Simulation summary

compound & symmetry & case & method & remark & result & experiment \\
\hline
Zn3Mg2S4Te & R3m & - & HSE & - & calculated band gap 1.14 eV & - \\
RbLi2YCl6 & R-3 & +1.8% shear strain between [0001] and [1-100] & TPSSh & - & calculated min. direct gap 6.473 eV & - \\
LiKSe & P4/nmm & - & GW (G0W0@PBE) & - & calculated band gap 4.26 eV & - \\
CdGe2I6 & C2/m & - & SCAN+rVV10 & - & average volume per atom 36.1 A^3/atom & - \\
Al3BN2P2 & P-4m2 & - & PET-OMat-S+D3(BJ) (machine-learned potential) & - & Voigt–Reuss–Hill shear modulus 81.67 GPa; VRH-averaged elastic modulus E 206.1 GPa; stiffness matrix element C11 251.5 GPa; stiffness matrix element C12 64.11 GPa; stiffness matrix element C13 112.9 GPa; stiffness matrix element C33 215.3 GPa & - \\
Bi2S3 (bismuth sulfide) & R-3c & +1.6% axial strain along [0001] at fixed cross-section & HSE & - & mean nearest-neighbour (NN) spacing 2.741 Å; minimum first-shell coordination distance d_min of Bi 2.741 Å; longest Bi bond length in the first coordination shell 2.921 Å & - \\
GaCs2Cl5 & I4mm & - & AM05 & doubtful & hole effective mass (harmonic mean over directions) 3.322 m_e & - \\
hexagonal perovskite cesium vanadium trichloride & - & - & r²SCAN & not the ground state & maximum atom-resolved spin moment 2.617 Bohr magnetons & ordered moment = 1.97 μB (CsNiCl3 type, for V) \\